tetragonal YNiC (#131); PBEsol, quasi-harmonic to first order; thermal expansion along a at 300 K by PBEsol: 4.0 10⁻⁶/K; thermal expansion along b at 300 K by PBEsol: 4.0 10⁻⁶/K; thermal expansion along c at 300 K by PBEsol: 10.3 10⁻⁶/K